First-principles data

(010)-oriented Nb2Pt3S8 surface (Pbam) by r²SCAN+rVV10 => γ_surf 0.45 J/m2
Bi5Ru2O12 (C2/m), (20-1) surface by r²SCAN => γ_surf 0.45 J/m2
(107)-oriented molybdenum monocarbide surface (Immm) by PBEsol => γ_surf 2.86 J/m2
(101)-oriented Ba2KO5V surface (I4/mcm) by r²SCAN => γ_surf 0.59 J/m2
(100)-oriented CdLi4Te3 surface (C2221) by r²SCAN+rVV10 => γ_surf 0.37 J/m2
(221)-oriented In4Ni surface (Cmce), spin polarization neglected by r²SCAN+rVV10 => γ_surf 0.75 J/m2
SrPtO3 (Pnma), (010) surface by r²SCAN (remark: may be polar) => γ_surf 1.40 J/m2
(001)-oriented AlGe2Se6 surface (C222) by r²SCAN+rVV10 => γ_surf 0.14 J/m2
Na2MgSiSe4 (C2), (100) surface by r²SCAN => γ_surf 0.34 J/m2
BaZrGe3O9 (P-6c2), (11-20) surface by r²SCAN => γ_surf 1.23 J/m2
(001)-oriented BBaNO2PtSr2 surface (P4/nmm) by r²SCAN+rVV10 => γ_surf 0.55 J/m2
(105)-oriented Ir2MgNb2Zn3 surface (I-42d) by r²SCAN => γ_surf 2.08 J/m2
(1-10)-oriented CuHgLi3S8SiSnZn surface (P1) by r²SCAN (remark: may be polar) => γ_surf 0.35 J/m2
(010)-oriented gallium tantalate surface (Pbcn) by r²SCAN => γ_surf 1.12 J/m2
(010)-oriented Ge4Sc surface (Cmcm) by r²SCAN => γ_surf 0.50 J/m2
(10-13)-oriented Bi2CuNi surface (P-3m1), spin polarization neglected by r²SCAN => γ_surf 0.70 J/m2
(11-23)-oriented ordered Hf0.75Zr2.25O surface (R32) by r²SCAN => γ_surf 1.93 J/m2
(011)-oriented FeNiP6 surface (C2/m), spin polarization neglected by r²SCAN => γ_surf 1.52 J/m2
(21-30)-oriented Mo2NPt surface (P63/mmc) by r²SCAN => γ_surf 2.27 J/m2
(021)-oriented N4NbTi2 surface (Cmmm) by PBEsol => γ_surf 1.27 J/m2
Zn8Be8Ge15RuN32 (P-4), (111) surface by r²SCAN (remark: may be polar) => γ_surf 2.38 J/m2
(100)-oriented GaIn3Ir4W4 surface (P-43m) by PBEsol => γ_surf 2.28 J/m2
Ca2GaPN4 (I-4), (110) surface by r²SCAN (remark: may be polar) => γ_surf 1.63 J/m2
(10-11)-oriented ordered ZrW1.25Mo0.75 surface (R-3m) by r²SCAN => γ_surf 2.96 J/m2
(20-1)-oriented AsBr2La8LuS8SbSc7Se12 surface (P1) by r²SCAN (remark: may be polar) => γ_surf 0.68 J/m2
Sr2CaMg4Be2N6 (Cm), (001) surface by r²SCAN (remark: perhaps lowered by a distortion) => γ_surf 1.32 J/m2
(11-20)-oriented calcium arsenate surface (R-3c) by r²SCAN (remark: perhaps lowered by a distortion) => γ_surf 0.89 J/m2
(116)-oriented CoFe2 surface (P4/mmm) by r²SCAN => γ_surf 2.87 J/m2
ScPd6Sn (P4/mmm), (201) surface by r²SCAN => γ_surf 1.44 J/m2
(20-1)-oriented O7P2V surface (C2/c) by r²SCAN => γ_surf 0.79 J/m2
(11-20)-oriented Ba2GaO6Ta surface (P63mc) by r²SCAN => γ_surf 1.13 J/m2
(10-13)-oriented GeTe4Zn2 surface (P-3m1) by r²SCAN+rVV10 => γ_surf 0.23 J/m2